Relaxed structures from a DFT study of these cases:
- a Si vacancy with added 3 H near the interface of SiO2 on Si0.75Ge0.25(001) strained to Si
- a Si vacancy near the interface of SiO2 on Si0.75Ge0.25(001) strained to Si

They can include metastable forms and reference structures, such as a clean host or a free molecule. Learned potentials proposed many of the starting structures, and made any amorphous part.

A periodic cell (Ge20H9O69Si112, charge -1), relaxed in r2SCAN:
210
Lattice="10.8886 0 0 0 10.8886 0 0.5327 0.1803 30.2467" pbc="T T T"
O 2.824 8.194 0.14
O 8.338 2.705 0.236
Si 4.411 4.116 0.642
Si 1.665 7.101 0.587
Si 3.943 9.317 0.622
Si 1.289 1.282 0.709
Si 9.151 9.103 0.74
Si 7.259 1.565 0.757
Si 9.45 3.776 0.83
Si 7.461 7.377 0.75
Si 2.819 5.416 1.842
Si 5.59 8.204 1.933
Si 2.836 0.039 1.962
Si 5.695 2.77 2.049
Si 8.33 5.522 1.955
Si 0.107 8.204 1.956
Si 8.301 10.85 2.087
Si 0.055 2.61 2.174
Si 4.227 1.401 3.315
Si 1.511 4.072 3.314
Si 4.215 6.776 3.252
Si 1.482 9.552 3.336
Si 7.013 4.15 3.392
Si 9.713 6.803 3.359
Si 6.862 9.55 3.399
Si 9.624 1.276 3.514
Si 2.883 8.172 4.647
Si 2.889 2.758 4.699
Ge 5.547 5.446 4.737
Si 8.311 8.181 4.692
Si 8.324 2.756 4.775
Ge 0.151 5.416 4.751
Ge 0.138 10.819 4.834
Ge 5.52 10.912 4.78
Ge 1.537 1.394 6.141
Si 4.203 4.074 6.146
Ge 1.549 6.835 6.123
Ge 6.965 6.838 6.133
Si 4.168 9.501 6.132
Ge 6.942 1.409 6.17
Si 9.676 4.064 6.169
Si 9.624 9.466 6.173
Si 0.147 2.734 7.539
Si 5.558 2.755 7.546
Si 2.882 5.442 7.528
Si 8.316 5.428 7.518
Si 5.566 8.194 7.511
Si 11.018 8.154 7.527
Si 2.861 10.874 7.528
Si 8.307 10.872 7.524
Si 4.2 1.379 8.875
Si 9.657 1.363 8.872
Si 1.532 4.067 8.89
Si 6.957 4.082 8.897
Si 4.228 6.827 8.883
Si 9.668 6.788 8.877
Si 1.493 9.517 8.884
Si 6.931 9.532 8.886
Si 2.882 8.192 10.248
Si 8.313 8.164 10.214
Si 2.9 2.741 10.278
Si 8.311 2.709 10.251
Ge 5.575 5.442 10.288
Ge 11.017 5.397 10.268
Ge 5.542 10.904 10.271
Ge 11.019 10.896 10.276
Ge 1.564 6.781 11.643
Si 9.612 9.515 11.605
Ge 1.551 1.386 11.703
Ge 6.908 1.412 11.706
Si 9.67 4 11.654
Si 4.227 4.073 11.712
Ge 6.984 6.835 11.687
Si 4.179 9.559 11.681
Si 11.055 8.208 12.885
Si 8.284 5.315 12.989
Si 5.56 8.227 13.007
Si 8.245 10.828 12.999
Si 11.067 2.745 13.079
Si 2.901 5.413 13.1
Si 2.892 10.912 13.145
Si 5.551 2.777 13.172
H 9.234 6.051 13.85
H 10.263 7.377 13.814
Si 9.631 1.295 14.26
Si 1.477 9.434 14.319
Si 4.267 6.881 14.383
Si 6.846 9.565 14.432
Si 1.496 4.133 14.502
Si 7.005 4.101 14.515
Si 4.192 1.442 14.573
H 8.916 7.284 15.25
Si 10.913 10.728 15.574
Si 8.449 2.672 15.741
Si 2.778 8.098 15.735
Ge 10.955 5.57 15.788
Ge 5.788 5.722 15.831
Si 3.013 2.99 15.939
Si 8.115 8.309 15.931
Ge 5.581 10.95 15.935
O 1.09 0.842 16.314
Si 10.191 3.655 16.992
Si 4.234 4.588 17.088
Si 1.796 6.436 17.149
Si 3.933 9.605 17.077
Si 9.433 9.759 17.116
Si 7.354 1.181 17.169
Si 0.836 1.975 17.449
O 2.357 2.576 17.444
Ge 6.851 7.175 17.566
O 3.12 5.617 17.718
O 8.436 10.946 17.695
H 3.005 10.535 17.779
O 5.066 3.942 18.334
H 9.696 3.918 18.363
O 10.061 8.967 18.415
O 6.856 1.999 18.496
O 1.146 7.156 18.484
Si 5.257 8.553 18.639
O 0.391 1.166 18.791
Si 6.358 3.402 19.12
O 7.573 4.481 19.18
O 9.587 6.437 19.206
Si 10.671 7.657 19.164
Si 8.012 6.044 19.387
O 5.901 9.834 19.481
O 4.647 7.566 19.812
Si 10.95 1.223 20.359
O 5.861 3.124 20.623
O 9.355 1.164 20.713
O 11.058 8.132 20.672
O 0.673 2.603 20.914
O 4.656 0.802 21.039
O 7.739 6.354 20.981
Si 5.638 10.411 20.971
O 0.721 10.777 21.023
O 3.267 2.989 21.241
Si 4.53 7.698 21.417
Si 4.725 2.361 21.467
O 1.591 4.976 21.645
Si 10.945 9.426 21.626
O 7.05 10.893 21.569
Si 8.608 0.249 21.831
Si 1.788 3.354 21.793
O 3.013 7.311 21.822
O 4.938 9.218 21.834
O 9.363 9.707 21.884
O 5.501 6.68 22.211
Si 7.004 6.131 22.406
Si 2.314 6.074 22.586
O 6.996 4.571 22.874
O 5.207 2.55 23.009
O 0.787 9.136 23.033
O 8.744 0.975 23.267
O 1.54 2.832 23.303
O 3.47 5.243 23.362
O 7.683 6.985 23.611
O 1.311 6.652 23.711
Si 6.214 3.517 23.832
H 2.014 3.239 24.035
Si 0.652 8.041 24.204
O 10.002 7.749 24.51
Si 8.095 1.213 24.715
O 7.215 2.572 24.679
O 5.36 4.383 24.907
Si 3.931 5.123 24.893
Si 8.562 7.223 24.943
O 7.189 10.806 25.136
O 1.349 8.591 25.539
O 2.771 4.197 25.557
O 4.039 6.581 25.571
O 9.322 1.435 25.747
O 8.701 5.815 25.751
O 7.943 8.368 25.92
O 5.43 8.844 25.946
Si 6.878 9.569 26.145
H 2.816 10.59 26.06
O 0.757 2.696 26.386
Si 4.543 7.674 26.655
Si 2.139 9.437 26.663
Si 2.033 3.572 26.848
Si 10.154 2.24 26.866
O 9.354 3.614 27.211
Si 8.96 5.191 27.222
O 3.252 8.416 27.297
O 3.103 2.622 27.595
O 6.923 10.204 27.641
O 5.268 4.173 27.656
O 1.623 4.801 27.804
O 5.41 6.852 27.762
O 1.097 9.977 27.78
O 10.173 6.037 27.92
O 5.369 1.465 27.967
O 10.348 1.201 28.102
O 7.596 5.354 28.066
Si 4.56 2.833 28.257
Si 6.014 5.458 28.333
Si 6.153 0.25 28.715
Si 0.576 5.545 28.779
Si 11.023 10.781 28.8
O 9.915 9.756 29.404
O 1.378 6.75 29.498
O 5.102 10.209 29.526
H 7.713 7.33 29.56
O 7.224 0.949 29.693
O 4.423 3.125 29.845
O 10.921 4.464 29.84
O 5.759 5.38 29.938
H 2.344 2.409 29.969
O 0.959 0.354 30.105

A periodic cell (Ge20H9O69Si112, net moment 1 μB), relaxed in r2SCAN:
210
Lattice="10.8886 0 0 0 10.8886 0 0.5327 0.1803 30.2467" pbc="T T T"
O 2.816 8.198 0.137
O 8.332 2.71 0.233
Si 4.401 4.122 0.633
Si 1.656 7.105 0.58
Si 3.936 9.321 0.613
Si 1.28 1.285 0.702
Si 7.252 1.57 0.75
Si 7.451 7.381 0.741
Si 9.141 9.106 0.73
Si 9.445 3.782 0.82
Si 2.809 5.42 1.835
Si 8.322 5.526 1.945
Si 0.096 8.207 1.948
Si 5.581 8.206 1.925
Si 2.828 0.042 1.954
Si 5.686 2.775 2.041
Si 8.292 10.852 2.08
Si 0.049 2.615 2.167
Si 4.205 6.779 3.244
Si 4.218 1.405 3.306
Si 1.502 4.075 3.306
Si 1.472 9.555 3.325
Si 7.005 4.155 3.381
Si 9.702 6.805 3.352
Si 6.852 9.553 3.39
Si 9.615 1.279 3.504
Si 2.872 8.175 4.637
Si 2.879 2.76 4.69
Ge 0.139 5.415 4.741
Ge 5.537 5.448 4.725
Si 8.3 8.185 4.684
Si 8.314 2.758 4.764
Ge 0.127 10.821 4.823
Ge 5.508 10.913 4.77
Ge 1.527 1.393 6.131
Si 4.195 4.076 6.134
Ge 1.535 6.835 6.11
Ge 6.95 6.842 6.123
Si 4.155 9.503 6.123
Ge 6.931 1.411 6.155
Si 9.667 4.062 6.161
Si 9.612 9.47 6.164
Si 0.136 2.726 7.532
Si 5.546 2.754 7.532
Si 2.871 5.444 7.512
Si 8.305 5.43 7.502
Si 5.549 8.197 7.502
Si 11.005 8.153 7.513
Si 2.847 10.873 7.521
Si 8.293 10.877 7.513
Si 4.188 1.379 8.866
Si 9.644 1.356 8.87
Si 1.528 4.062 8.872
Si 6.946 4.083 8.877
Si 4.206 6.831 8.872
Si 9.654 6.79 8.863
Si 1.477 9.511 8.875
Si 6.915 9.541 8.873
Si 8.297 2.713 10.237
Ge 11.012 5.392 10.239
Si 2.863 8.197 10.248
Si 8.291 8.167 10.192
Si 2.889 2.737 10.271
Ge 5.558 5.44 10.258
Ge 5.526 10.908 10.268
Ge 10.998 10.868 10.276
Si 9.663 4.01 11.627
Ge 1.531 6.773 11.64
Si 9.583 9.482 11.621
Ge 1.539 1.363 11.681
Ge 6.9 1.419 11.694
Si 4.229 4.074 11.692
Ge 6.955 6.838 11.65
Si 4.161 9.562 11.681
Si 8.331 5.393 12.948
Si 10.996 8.152 12.899
Si 11.039 2.716 13.039
Si 5.555 8.232 12.996
Si 8.229 10.832 12.991
Si 2.919 5.437 13.071
Si 2.869 10.906 13.147
Si 5.575 2.814 13.164
H 9.324 6.301 13.6
Si 9.619 1.29 14.26
Si 1.412 9.408 14.31
Si 1.569 4.045 14.404
Si 4.273 6.888 14.384
Si 6.839 9.572 14.425
Si 7.042 4.179 14.495
Si 4.208 1.452 14.558
H 8.96 7.383 15.225
H 10.279 6.278 15.331
Si 10.901 10.735 15.588
Si 8.405 2.672 15.71
Si 2.799 8.152 15.713
Ge 5.802 5.75 15.842
Si 3.046 2.988 15.948
Si 8.119 8.356 15.942
Ge 5.579 10.958 15.926
Ge 0.334 5.289 15.978
O 1.105 0.851 16.296
Si 10.103 3.539 17.072
Si 4.25 4.612 17.097
Si 3.936 9.641 17.087
Si 9.423 9.802 17.147
Si 7.324 1.199 17.174
Si 1.879 6.568 17.198
O 2.343 2.606 17.44
Si 0.854 1.94 17.469
Ge 6.865 7.2 17.574
O 8.431 0.109 17.709
O 3.136 5.655 17.719
H 2.998 10.563 17.784
H 9.661 3.882 18.436
O 5.051 3.977 18.361
O 10.033 9.001 18.447
O 6.837 2.038 18.483
O 1.14 7.235 18.488
Si 5.263 8.579 18.641
O 0.421 1.12 18.797
Si 6.349 3.431 19.137
O 7.567 4.509 19.175
O 9.598 6.453 19.19
Si 10.655 7.698 19.197
Si 8.019 6.066 19.405
O 5.899 9.861 19.471
O 4.641 7.583 19.793
Si 10.974 1.215 20.374
O 5.872 3.136 20.637
O 9.377 1.162 20.71
O 11.047 8.148 20.701
O 0.699 2.611 20.878
O 4.668 0.813 21.047
O 7.766 6.367 20.995
Si 5.647 10.422 20.975
O 0.745 10.779 21.051
O 3.28 3 21.238
Si 4.53 7.702 21.407
Si 4.734 2.371 21.485
O 1.6 4.985 21.629
O 7.069 10.893 21.553
Si 10.958 9.44 21.671
Si 8.618 0.267 21.843
Si 1.798 3.364 21.784
O 3.013 7.316 21.806
O 4.95 9.219 21.822
O 9.38 9.73 21.923
O 5.503 6.67 22.172
Si 7.005 6.136 22.415
Si 2.32 6.079 22.581
O 7.001 4.576 22.875
O 5.215 2.559 23.022
O 0.81 9.139 23.066
O 8.73 1.02 23.261
O 1.532 2.834 23.284
O 3.477 5.249 23.352
O 7.651 7.001 23.623
O 1.316 6.649 23.705
Si 6.218 3.531 23.848
H 1.988 3.236 24.031
Si 0.648 8.025 24.222
O 9.99 7.73 24.472
Si 8.092 1.229 24.722
O 7.214 2.589 24.701
O 5.36 4.405 24.908
Si 3.926 5.135 24.89
Si 8.553 7.229 24.946
O 7.191 10.814 25.124
O 2.764 4.204 25.543
O 4.028 6.596 25.56
O 1.314 8.549 25.58
O 9.326 1.436 25.747
O 8.687 5.82 25.751
O 7.958 8.386 25.92
O 5.439 8.845 25.932
H 2.779 10.572 26.018
Si 6.881 9.578 26.138
O 0.754 2.704 26.376
Si 4.545 7.683 26.646
Si 2.127 9.429 26.665
Si 2.029 3.58 26.839
Si 10.155 2.245 26.865
O 9.35 3.617 27.207
Si 8.954 5.193 27.221
O 3.261 8.43 27.295
O 3.099 2.63 27.584
O 6.92 10.214 27.633
O 5.264 4.176 27.652
O 5.411 6.855 27.749
O 1.62 4.809 27.794
O 1.105 9.984 27.791
O 10.167 6.042 27.914
O 5.362 1.469 27.963
O 10.351 1.208 28.102
O 7.593 5.354 28.071
Si 4.554 2.838 28.251
Si 6.01 5.462 28.328
Si 6.147 0.255 28.708
Si 0.571 5.551 28.77
Si 11.017 10.786 28.8
O 9.906 9.759 29.397
O 1.372 6.756 29.492
O 5.1 10.21 29.521
H 7.7 7.334 29.552
O 7.217 0.954 29.689
O 4.412 3.13 29.84
O 10.919 4.47 29.835
O 5.747 5.388 29.933
H 2.333 2.404 29.954
O 0.939 0.353 30.118

A periodic cell (Ge20H9O69Si112, net moment 1 μB), relaxed in r2SCAN:
210
Lattice="10.8886 0 0 0 10.8886 0 0.5327 0.1803 30.2467" pbc="T T T"
O 2.819 8.192 0.138
O 8.334 2.704 0.235
Si 4.403 4.115 0.634
Si 1.658 7.1 0.581
Si 3.937 9.315 0.617
Si 1.282 1.277 0.704
Si 7.455 7.373 0.744
Si 9.144 9.098 0.733
Si 7.253 1.564 0.751
Si 9.447 3.775 0.824
Si 2.812 5.415 1.835
Si 8.325 5.519 1.95
Si 0.1 8.201 1.949
Si 5.585 8.199 1.926
Si 2.83 0.036 1.956
Si 5.689 2.768 2.042
Si 8.295 10.846 2.079
Si 0.052 2.609 2.168
Si 4.209 6.772 3.244
Si 4.222 1.399 3.306
Si 1.506 4.069 3.306
Si 1.476 9.549 3.328
Si 7.007 4.146 3.384
Si 9.709 6.799 3.352
Si 6.858 9.546 3.39
Si 9.619 1.272 3.504
Si 2.878 8.169 4.637
Si 2.884 2.755 4.69
Ge 0.146 5.41 4.742
Ge 5.54 5.442 4.726
Si 8.307 8.178 4.683
Si 8.318 2.751 4.764
Ge 0.132 10.815 4.824
Ge 5.515 10.907 4.769
Ge 1.531 1.391 6.129
Si 4.199 4.07 6.136
Ge 1.545 6.828 6.111
Ge 6.96 6.833 6.12
Si 4.164 9.496 6.12
Ge 6.937 1.402 6.157
Si 9.671 4.057 6.158
Si 9.619 9.462 6.165
Si 0.139 2.726 7.528
Si 5.553 2.749 7.531
Si 2.879 5.439 7.519
Si 8.311 5.422 7.503
Si 11.015 8.146 7.513
Si 5.563 8.189 7.497
Si 2.856 10.87 7.512
Si 8.3 10.867 7.514
Si 4.194 1.374 8.86
Si 9.651 1.354 8.864
Si 1.523 4.064 8.874
Si 6.955 4.074 8.88
Si 4.23 6.823 8.871
Si 9.662 6.783 8.862
Si 1.493 9.508 8.865
Si 6.925 9.527 8.876
Si 8.302 2.701 10.24
Si 2.888 8.194 10.232
Si 8.307 8.156 10.2
Si 2.891 2.737 10.257
Ge 5.581 5.436 10.271
Ge 11.01 5.394 10.254
Ge 5.533 10.899 10.258
Ge 11.011 10.872 10.257
Si 9.659 4 11.638
Ge 1.562 6.786 11.615
Si 9.607 9.496 11.598
Ge 1.547 1.365 11.667
Ge 6.898 1.402 11.695
Si 4.227 4.066 11.683
Ge 6.987 6.825 11.679
Si 4.18 9.555 11.676
Si 11.056 8.194 12.882
Si 11.039 2.701 13.032
Si 8.278 5.302 12.994
Si 5.566 8.218 12.998
Si 8.237 10.812 12.982
Si 2.918 5.433 13.058
Si 2.88 10.91 13.131
Si 5.53 2.768 13.155
H 10.288 7.345 13.819
H 9.203 6.033 13.889
Si 9.61 1.279 14.252
Si 1.45 9.456 14.31
Si 1.532 4.072 14.385
Si 4.269 6.879 14.378
Si 6.877 9.528 14.427
Si 6.962 4.105 14.498
Si 4.179 1.431 14.562
H 9.055 7.283 15.407
Si 10.89 10.738 15.591
Si 8.383 2.652 15.698
Si 2.799 8.153 15.7
Ge 5.781 5.733 15.843
Ge 11.123 5.359 15.879
Ge 5.585 10.929 15.918
Si 3.012 2.998 15.958
Si 8.146 8.306 15.982
O 1.063 0.885 16.298
Si 10.071 3.59 17.024
Si 4.212 4.622 17.102
Si 3.932 9.632 17.087
Si 7.309 1.194 17.171
Si 1.823 6.576 17.152
Si 9.411 9.802 17.164
O 2.311 2.618 17.447
Si 0.811 1.978 17.468
Ge 6.836 7.186 17.585
O 8.414 0.107 17.717
O 3.074 5.658 17.692
H 2.99 10.574 17.751
H 9.611 3.948 18.379
O 5.011 3.999 18.375
O 6.794 2.045 18.461
O 1.098 7.23 18.456
O 10.019 9.019 18.475
Si 5.242 8.571 18.654
O 0.365 1.161 18.792
Si 6.312 3.432 19.135
O 7.538 4.502 19.186
O 9.566 6.458 19.193
Si 10.631 7.695 19.196
Si 7.99 6.059 19.413
O 5.886 9.848 19.487
O 4.619 7.575 19.805
Si 10.938 1.219 20.374
O 5.84 3.121 20.633
O 9.344 1.16 20.718
O 11.044 8.132 20.698
O 0.667 2.606 20.898
O 7.743 6.363 21.002
Si 5.627 10.411 20.989
O 0.716 10.773 21.025
O 4.644 0.799 21.054
O 3.251 2.984 21.25
Si 4.51 7.693 21.419
Si 4.707 2.358 21.489
O 1.577 4.977 21.639
O 7.044 10.886 21.574
Si 10.942 9.432 21.656
Si 8.598 0.253 21.85
Si 1.772 3.356 21.798
O 2.993 7.308 21.815
O 4.929 9.208 21.835
O 9.361 9.715 21.906
O 5.484 6.662 22.185
Si 6.986 6.127 22.422
Si 2.298 6.072 22.59
O 6.984 4.565 22.873
O 5.198 2.548 23.023
O 0.794 9.141 23.054
O 8.729 0.994 23.273
O 1.507 2.831 23.3
O 3.456 5.242 23.359
O 7.639 6.988 23.629
O 1.294 6.65 23.71
Si 6.204 3.519 23.847
H 1.97 3.231 24.045
Si 0.633 8.034 24.216
O 9.973 7.745 24.472
Si 8.083 1.217 24.728
O 7.203 2.576 24.695
O 5.348 4.394 24.908
Si 3.914 5.125 24.894
Si 8.545 7.224 24.948
O 7.18 10.804 25.132
O 2.755 4.193 25.549
O 4.019 6.585 25.565
O 1.306 8.564 25.567
O 8.697 5.815 25.749
O 9.313 1.432 25.756
O 7.942 8.372 25.928
O 5.425 8.84 25.939
H 2.781 10.574 26.023
Si 6.869 9.568 26.145
O 0.747 2.695 26.385
Si 4.531 7.676 26.651
Si 2.12 9.431 26.662
Si 2.023 3.57 26.846
Si 10.145 2.24 26.873
O 9.344 3.614 27.214
Si 8.952 5.191 27.222
O 3.245 8.423 27.293
O 3.095 2.621 27.59
O 6.914 10.204 27.64
O 5.258 4.172 27.653
O 1.616 4.802 27.799
O 5.396 6.851 27.756
O 1.097 9.986 27.786
O 10.164 6.038 27.921
O 5.361 1.465 27.964
O 10.341 1.205 28.111
O 7.586 5.358 28.063
Si 4.551 2.832 28.253
Si 6.004 5.458 28.328
Si 6.145 0.251 28.711
Si 0.569 5.546 28.774
Si 11.013 10.782 28.802
O 9.906 9.751 29.399
O 1.372 6.751 29.494
O 5.096 10.209 29.526
H 7.706 7.323 29.554
O 7.217 0.949 29.69
O 4.413 3.123 29.842
O 10.919 4.465 29.839
O 5.749 5.38 29.934
H 2.336 2.396 29.955
O 0.939 0.347 30.118

A periodic cell (Ge20H9O69Si112, charge +1), relaxed in r2SCAN:
210
Lattice="10.8886 0 0 0 10.8886 0 0.5327 0.1803 30.2467" pbc="T T T"
O 2.812 8.191 0.144
O 8.33 2.703 0.237
Si 4.399 4.113 0.627
Si 1.652 7.097 0.576
Si 3.934 9.314 0.609
Si 1.277 1.276 0.698
Si 7.25 1.562 0.745
Si 7.45 7.37 0.738
Si 9.138 9.096 0.727
Si 9.445 3.774 0.816
Si 2.807 5.412 1.832
Si 8.319 5.517 1.944
Si 0.092 8.198 1.948
Si 5.579 8.196 1.919
Si 2.827 0.035 1.951
Si 5.684 2.766 2.038
Si 8.29 10.843 2.076
Si 0.048 2.608 2.164
Si 4.202 6.771 3.237
Si 4.217 1.397 3.303
Si 1.502 4.066 3.302
Si 1.469 9.547 3.319
Si 7.002 4.147 3.378
Si 9.698 6.793 3.352
Si 6.849 9.543 3.384
Si 9.614 1.27 3.497
Si 2.87 8.168 4.628
Si 2.879 2.752 4.687
Ge 0.138 5.4 4.741
Ge 5.532 5.439 4.719
Si 8.296 8.177 4.679
Si 8.313 2.748 4.758
Ge 0.125 10.813 4.817
Ge 5.508 10.903 4.767
Ge 1.523 1.384 6.124
Si 4.193 4.069 6.131
Ge 1.535 6.826 6.099
Ge 6.943 6.834 6.115
Si 4.149 9.495 6.115
Ge 6.929 1.406 6.151
Si 9.663 4.045 6.161
Si 9.608 9.464 6.155
Si 0.138 2.707 7.538
Si 5.546 2.747 7.529
Si 2.867 5.437 7.505
Si 8.298 5.419 7.492
Si 11.003 8.145 7.497
Si 5.543 8.193 7.492
Si 2.848 10.871 7.513
Si 8.291 10.868 7.507
Si 9.651 6.785 8.843
Si 9.63 1.342 8.877
Si 4.184 1.375 8.862
Si 1.528 4.055 8.866
Si 6.948 4.074 8.872
Si 4.21 6.815 8.865
Si 1.476 9.497 8.859
Si 6.903 9.539 8.861
Si 8.295 2.709 10.242
Ge 10.992 5.378 10.216
Si 8.271 8.146 10.163
Si 2.883 8.212 10.228
Si 2.892 2.738 10.267
Ge 5.561 5.429 10.255
Ge 5.528 10.911 10.264
Ge 11.027 10.857 10.282
Si 9.66 4.01 11.63
Ge 1.545 6.73 11.608
Ge 6.947 6.838 11.648
Si 9.504 9.498 11.603
Ge 1.539 1.376 11.687
Ge 6.888 1.43 11.697
Si 4.227 4.076 11.694
Si 4.166 9.564 11.681
Si 0.277 8.345 12.696
Si 8.342 5.412 12.94
Si 11.037 2.726 13.044
Si 5.558 8.237 12.998
Si 8.208 10.855 13.016
Si 2.929 5.436 13.088
Si 2.892 10.933 13.136
Si 5.579 2.832 13.172
H 9.34 6.32 13.578
Si 9.616 1.306 14.266
Si 1.431 9.438 14.342
Si 1.567 4.049 14.412
Si 4.285 6.891 14.388
Si 6.829 9.576 14.439
Si 7.054 4.201 14.502
Si 4.219 1.466 14.575
H 8.97 7.408 15.215
H 10.283 6.284 15.325
Si 10.887 10.755 15.599
Si 8.404 2.686 15.721
Si 2.814 8.147 15.718
Ge 5.81 5.759 15.854
Si 8.12 8.365 15.947
Ge 5.576 10.963 15.941
Si 3.046 2.996 15.959
Ge 0.333 5.294 15.982
O 1.099 0.868 16.292
Si 10.104 3.547 17.084
Si 4.253 4.619 17.105
Si 3.933 9.646 17.097
Si 7.321 1.209 17.185
Si 1.875 6.571 17.206
Si 9.42 9.808 17.162
O 2.343 2.611 17.445
Si 0.854 1.946 17.484
Ge 6.873 7.207 17.584
O 8.432 0.12 17.709
O 3.139 5.668 17.715
H 2.979 10.562 17.778
H 9.659 3.904 18.442
O 5.054 3.985 18.363
O 6.833 2.046 18.487
O 1.139 7.248 18.485
O 10.032 9.005 18.45
Si 5.263 8.582 18.653
O 0.416 1.115 18.797
Si 6.349 3.439 19.15
O 7.57 4.516 19.168
O 9.602 6.458 19.189
Si 10.657 7.705 19.21
Si 8.027 6.066 19.419
O 5.893 9.873 19.466
O 4.647 7.581 19.795
Si 10.978 1.217 20.383
O 5.871 3.148 20.645
O 9.381 1.165 20.714
O 11.052 8.155 20.706
O 0.707 2.618 20.863
O 4.673 0.823 21.044
O 7.768 6.366 21.001
Si 5.648 10.43 20.978
O 0.752 10.782 21.054
O 3.282 3.006 21.241
Si 4.532 7.704 21.414
Si 4.734 2.378 21.496
O 7.075 10.891 21.544
O 1.601 4.991 21.627
Si 10.964 9.446 21.683
Si 8.621 0.27 21.85
Si 1.798 3.37 21.784
O 3.015 7.316 21.804
O 4.948 9.224 21.816
O 9.386 9.734 21.927
O 5.509 6.677 22.176
Si 7.007 6.136 22.427
Si 2.321 6.08 22.586
O 7 4.576 22.881
O 5.219 2.559 23.029
O 0.814 9.141 23.075
O 8.724 1.024 23.265
O 1.52 2.834 23.278
O 3.479 5.249 23.354
O 7.661 7.003 23.625
O 1.318 6.651 23.707
Si 6.22 3.532 23.859
H 1.974 3.227 24.031
Si 0.653 8.026 24.232
O 9.995 7.731 24.485
Si 8.088 1.226 24.73
O 7.214 2.589 24.712
O 5.359 4.406 24.915
Si 3.922 5.132 24.895
Si 8.558 7.227 24.953
O 7.187 10.81 25.125
O 2.762 4.194 25.542
O 4.018 6.59 25.571
O 1.325 8.548 25.586
O 9.322 1.426 25.755
O 8.688 5.815 25.753
O 7.959 8.382 25.925
O 5.438 8.837 25.931
H 2.782 10.577 26.028
Si 6.878 9.572 26.137
O 0.751 2.696 26.376
Si 4.543 7.68 26.651
Si 2.134 9.431 26.672
Si 2.025 3.572 26.837
Si 10.152 2.239 26.869
O 9.35 3.611 27.214
Si 8.95 5.187 27.222
O 3.266 8.433 27.306
O 3.092 2.623 27.589
O 6.916 10.206 27.635
O 5.256 4.172 27.656
O 1.616 4.802 27.793
O 5.409 6.853 27.756
O 1.108 9.98 27.8
O 10.16 6.037 27.922
O 5.359 1.465 27.965
O 10.352 1.206 28.11
O 7.59 5.346 28.074
Si 4.549 2.832 28.25
Si 6.006 5.457 28.327
Si 6.144 0.249 28.704
Si 0.568 5.544 28.767
Si 11.015 10.779 28.801
O 9.904 9.75 29.398
O 1.369 6.749 29.493
O 5.096 10.208 29.523
H 7.701 7.317 29.55
O 7.213 0.944 29.692
O 4.409 3.119 29.843
O 10.923 4.465 29.84
H 2.329 2.393 29.947
O 5.745 5.381 29.936
O 0.928 0.341 30.131
